## Bi3 S2 Sb1 Se2 Te2 (Cm, #8)
rev-vdW-DF2 results
energy of mixing from Sb2SSeTe and Bi2SSeTe in the C2/m structure: -2.374 meV/atom